DFT results

monoclinic K2HfCl2F4 (C2/m); r²SCAN; nearest-neighbour bond length d(Hf–F): 1.99 angstrom; nearest-neighbour bond length d(Hf–Cl): 2.50 angstrom; nearest-neighbour bond length d(K–F): 2.70 angstrom
tetragonal V5W4Fe (P4/mmm); r²SCAN; nearest-neighbour bond length d(V–Fe): 2.59 angstrom; nearest-neighbour bond length d(V–W): 2.64 angstrom
C13H16N2O9 (P21); r2SCAN+rVV10; nearest-neighbour bond length d(H–O): 0.98 angstrom; nearest-neighbour bond length d(H–N): 1.03 angstrom; nearest-neighbour bond length d(C–H): 1.08 angstrom; nearest-neighbour bond length d(C–O): 1.21 angstrom; shortest C–C bond length: 1.36 angstrom; nearest-neighbour bond length d(C–N): 1.36 angstrom
orthorhombic Ti2Sn (Cmcm); r²SCAN; nearest-neighbour bond length d(Ti–Sn): 2.86 angstrom
tetragonal SrIr4In6 (I-42m); r²SCAN; nearest-neighbour bond length d(Ir–In): 2.61 angstrom; nearest-neighbour bond length d(Sr–Ir): 3.40 angstrom
tetragonal CdPa4O10 (I4/m); r²SCAN; nearest-neighbour bond length d(Pa–O): 2.31 angstrom; nearest-neighbour bond length d(Cd–O): 2.43 angstrom
rhombohedral AgSn(SO4)2 (R-3); r²SCAN; nearest-neighbour bond length d(S–O): 1.45 angstrom; nearest-neighbour bond length d(Sn–O): 2.25 angstrom; nearest-neighbour bond length d(Ag–O): 2.86 angstrom
Sr4Pt3Ag (Pmm2); r²SCAN; nearest-neighbour bond length d(Pt–Ag): 2.78 angstrom; shortest Pt–Pt bond length: 2.84 angstrom; nearest-neighbour bond length d(Sr–Pt): 3.10 angstrom
Li2BiPuO6 (R-3); r2SCAN+U; nearest-neighbour bond length d(Li–O): 1.97 angstrom; nearest-neighbour bond length d(Pu–O): 2.01 angstrom; nearest-neighbour bond length d(Bi–O): 2.33 angstrom
monoclinic RhIr (C2/m); r²SCAN; shortest Ir–Ir bond length: 2.67 angstrom; shortest Rh–Rh bond length: 2.67 angstrom
triclinic C4H7NO6P2S2 (P-1); r2SCAN+rVV10; nearest-neighbour bond length d(H–O): 1.01 angstrom; nearest-neighbour bond length d(H–N): 1.05 angstrom; nearest-neighbour bond length d(C–H): 1.08 angstrom; nearest-neighbour bond length d(C–N): 1.33 angstrom; nearest-neighbour bond length d(P–O): 1.50 angstrom; nearest-neighbour bond length d(C–S): 1.71 angstrom
monoclinic Li3MnPdO6 (C2); r²SCAN; nearest-neighbour bond length d(Mn–O): 1.88 angstrom; nearest-neighbour bond length d(Pd–O): 1.97 angstrom; nearest-neighbour bond length d(Li–O): 2.00 angstrom
Pd3PtCu2 (Cmmm); r²SCAN; nearest-neighbour bond length d(Pd–Cu): 2.66 angstrom; nearest-neighbour bond length d(Pd–Pt): 2.69 angstrom
SrCu2GaF8 (P-1); r2SCAN+U; nearest-neighbour bond length d(Ga–F): 1.88 angstrom; nearest-neighbour bond length d(Cu–F): 1.95 angstrom; nearest-neighbour bond length d(Sr–F): 2.38 angstrom
Fr2LiPmI6 (Fm-3m); r2SCAN+rVV10; nearest-neighbour bond length d(Li–I): 2.94 angstrom; nearest-neighbour bond length d(Pm–I): 3.06 angstrom; nearest-neighbour bond length d(Fr–I): 4.25 angstrom
monoclinic ScZrGe2 (P2/c); r²SCAN; shortest Ge–Ge bond length: 2.67 angstrom; nearest-neighbour bond length d(Sc–Ge): 2.76 angstrom; nearest-neighbour bond length d(Zr–Ge): 2.76 angstrom
monoclinic LaRhCuSn2 (P2_1/m); r²SCAN; nearest-neighbour bond length d(Rh–Sn): 2.60 angstrom; nearest-neighbour bond length d(Cu–Sn): 2.61 angstrom; nearest-neighbour bond length d(La–Cu): 3.26 angstrom
tetragonal HfNbSi2As2 (P4mm); r²SCAN; shortest Si–Si bond length: 2.50 angstrom; nearest-neighbour bond length d(Nb–Si): 2.69 angstrom; nearest-neighbour bond length d(Nb–As): 2.71 angstrom; nearest-neighbour bond length d(Hf–As): 2.72 angstrom
ScPuI4 (P2/m); r2SCAN+rVV10; nearest-neighbour bond length d(Sc–I): 2.99 angstrom; nearest-neighbour bond length d(Pu–I): 3.13 angstrom
orthorhombic LaYNi2Ge4 (Amm2); r²SCAN; nearest-neighbour bond length d(Ni–Ge): 2.28 angstrom; nearest-neighbour bond length d(Y–Ge): 3.13 angstrom; nearest-neighbour bond length d(La–Ge): 3.18 angstrom
triclinic ordered VBr1.5Cl1.5 (P1); r2SCAN+U+rVV10; nearest-neighbour bond length d(V–Cl): 2.36 angstrom; nearest-neighbour bond length d(V–Br): 2.50 angstrom
monoclinic CeCr4Am3O12 (Pm); r2SCAN+U; nearest-neighbour bond length d(Cr–O): 1.97 angstrom; nearest-neighbour bond length d(Am–O): 2.35 angstrom; nearest-neighbour bond length d(Ce–O): 2.37 angstrom
rhombohedral La6CoZnIn2 (R-3); r²SCAN; nearest-neighbour bond length d(Co–In): 2.72 angstrom; nearest-neighbour bond length d(La–Co): 3.02 angstrom; nearest-neighbour bond length d(La–Zn): 3.15 angstrom
Ti4Sb3 (I-43d); r²SCAN; nearest-neighbour bond length d(Ti–Sb): 2.82 angstrom